matlockite-type BaFI was studied in rev-vdW-DF2, where its computed band gap equals 3.94 eV.